Simulation summary

HoNi₄B [P6/mmm, hexagonal]; DFT-r2SCAN; average net Bader charge per Ho atom: 1.60 e; average net Bader charge per Ni atom: -0.32 e; average net Bader charge per B atom: -0.32 e
Ce₂NBr [P6₃/mmc, hexagonal]; DFT-r2SCAN; formation enthalpy: -1.65 eV per atom
La₃AgIn₃ [C2/m, monoclinic]; DFT-r2SCAN; D(EF): 0.61 per eV per atom
LaNbSn [P4/nmm, tetragonal]; DFT-r2SCAN; formation enthalpy: -0.47 eV per atom
Hg3ZrS2Cl6 [P21/c]; r²SCAN+rVV10; elastic constant C46: -4.3 GPa
AgMo₆Se₆ [C2/m, monoclinic]; r²SCAN+rVV10; real part ε1 of the complex permittivity for 633 nm light: 19; ε″(633 nm): 8.2
PdPt2B2 [Cc]; DFT-r2SCAN; ε2 at 3 eV excluding the intraband (Drude) term: 15; ε2 at 5 eV excluding the intraband (Drude) term: 11
Rb₂C₃O₃N₃H [Cmcm, orthorhombic]; r²SCAN shifted to the HSE06 gap; long-wavelength refractive index: 1.67; clamped-ion dielectric permittivity ε(∞): 2.79; n at 589 nm: 1.69; long-wavelength birefringence: 0.292; optical birefringence at 589 nm: 0.317; Abbe number: 40
Bi₃Sb₂ [Cm, monoclinic]; r²SCAN+rVV10; maximum ρλ over the transport axes: 453 ×10⁻¹⁶ Ω m²
Zn₃CoAl₈O₁₆ [P4̄m2, tetragonal]; r²SCAN+U; electron effective mass: 0.42 m0
LaAuGa₂Al [Imm2, orthorhombic]; DFT-r2SCAN; reflectance at a wavelength of 450 nm: 54 %; reflectance at a wavelength of 550 nm: 58 %; reflectance at a wavelength of 633 nm: 60 %; reflectance at a wavelength of 650 nm: 59 %
ScAg2Zn2 [Cm]; DFT-r2SCAN; elastic constant C44: 12.9 GPa; elastic constant C55: 13.3 GPa; elastic constant C66: 42.8 GPa; elastic constant C15: 8.2 GPa; elastic constant C25: -9.4 GPa; elastic constant C35: 0.3 GPa
Ti₆Rh₅Pd [Immm, orthorhombic]; DFT-r2SCAN; cell volume per atom: 14.8 Å3/atom
ScNiSb [P63/mmc]; DFT-r2SCAN; cell volume per atom: 18.5 Å3/atom
Ca2N2Se [P-1]; DFT-HSE06; calculated direct band gap: 1.80 eV
NaTlBaCl₆ [P312, trigonal]; r²SCAN+rVV10 shifted to the HSE06 gap; long-wavelength refractive index: 1.76; clamped-ion dielectric permittivity ε(∞): 3.11; n at 589 nm: 1.81; long-wavelength birefringence: 0.005; optical birefringence at 589 nm: 0.006; Abbe number: 22
K2RuBr4Cl2 [C2/m]; r²SCAN+rVV10; absolute value of the nuclear quadrupole coupling constant of ruthenium: 191 MHz; highest Ru NQR frequency: 57.2 MHz; zz component of the Br electric-field-gradient tensor in its principal axis system: 36.5 ×10²¹ V/m²; η of the EFG at Br: 0.18; absolute value of the nuclear quadrupole coupling constant of bromine: 273 MHz; highest Br NQR frequency: 137 MHz
La4CO3 [Cmmm]; DFT-r2SCAN; L* (CIELAB colour): 57; a*: -2; colour coordinate b*: 17; C* (CIELAB color): 17
tetragonal Ruddlesden–Popper Ca₃Mn₂O₇; r²SCAN+U; ⟨V_Bader⟩(Ca): 11.5 Å3; ⟨V_Bader⟩(Mn): 6.2 Å3; ⟨V_Bader⟩(O): 12.2 Å3
Ca5Al5Sn [P-6m2]; DFT-r2SCAN; reflectance at a wavelength of 450 nm: 56 %; reflectance at a wavelength of 550 nm: 59 %; reflectance at a wavelength of 633 nm: 54 %; reflectance at a wavelength of 650 nm: 54 %
C₇H₆CuN₄ [Cmcm, orthorhombic]; r²SCAN+rVV10; elastic constant C11: 80.5 GPa; elastic constant C12: 22.6 GPa; elastic constant C13: 27.7 GPa; elastic constant C22: 21.7 GPa; elastic constant C23: 19.2 GPa; elastic constant C33: 42.2 GPa
Sc3Cu2Ga3 [Cmcm]; DFT-r2SCAN; Drude plasma frequency: 3.25 eV; vF,rms: 3.93 ×10⁵ m/s; product of electrical resistivity ρ and carrier mean free path λ: 19.2 ×10⁻¹⁶ Ω m²; minimum plasma frequency: 2.69 eV; ωp,max: 4.06 eV; ρλ product along the best axis: 12.0 ×10⁻¹⁶ Ω m²
Y₂CrAgC [P4/mmm, tetragonal]; DFT-r2SCAN; Y 4d contribution to N(EF) in states per eV per Y atom: 0.46; Cr 3d contribution to N(EF) in states per eV per Cr atom: 0.31; Ag 4d contribution to N(EF) in states per eV per Ag atom: 0.049; C 2p contribution to N(EF) in states per eV per C atom: 0.077
Hg₂MnTi₂S₆ [C2/m, monoclinic]; r²SCAN+rVV10; magnetization M: 0.25 μB/atom
CsRb2TlCl6 [R-3]; r²SCAN+rVV10; conduction-band density-of-states effective mass: 1.2 m0; effective conduction band density of states (300 K): 3.5e+19 cm⁻³; energy separation to the next conduction band: 2.82 eV; mh*: 8.9 m0; hole DOS effective mass: 20 m0; NV (300 K): 2.2e+21 cm⁻³
ScNi₅As [P4/mmm, tetragonal]; DFT-r2SCAN; D(EF): 0.25 per eV per atom
FeRh6Cu [P4/mmm]; DFT-r2SCAN; magnetization: 0.60 T; spin polarization P at the Fermi energy: -20 %
Na₆Co(SO₄)₄·4H₂O [P1̄, triclinic]; r²SCAN+U; magnetization: 0.084 T
CaPd₃Sb₂ [C2/m, monoclinic]; DFT-r2SCAN; average net Bader charge per Ca atom: 1.42 e; average net Bader charge per Pd atom: -0.50 e; average net Bader charge per Sb atom: 0.03 e
Y₄Co₃Ga₁₆ [P4/mmm, tetragonal]; DFT-r2SCAN; elastic constant C11: 181 GPa; elastic constant C12: 66.5 GPa; elastic constant C13: 47.3 GPa; elastic constant C33: 186 GPa; elastic constant C44: 58.7 GPa; elastic constant C66: 84.7 GPa
BaLa₂Se₄ [I4̄2d, tetragonal]; r²SCAN+rVV10; elastic constant C11: 111 GPa; elastic constant C12: 34.7 GPa; elastic constant C13: 28.9 GPa; elastic constant C33: 118 GPa; elastic constant C44: 28.2 GPa; elastic constant C66: 22.8 GPa
ordered Ba₀.₂₅Sr₀.₂₅Ca₀.₅S [Imma, orthorhombic]; DFT-HSE06; calculated E_gap: 3.12 eV